Computed values

an O vacancy near the interface between monoclinic HfO2(001) and amorphous SiO2, HfO2 on top (0.2 Å into the monoclinic HfO2 from interface 1, at a site bonded to 2 Hf + 1 Si) was studied in HISS (remark: one site in one model; shallow levels aren't counted; the defect moves or rebonds away from this site), where its favoured charge state with the Fermi level at the valence band edge of monoclinic HfO2 equals 2 e and its charge state of lowest formation energy, Fermi level at the CBM of monoclinic HfO2 equals -2 e.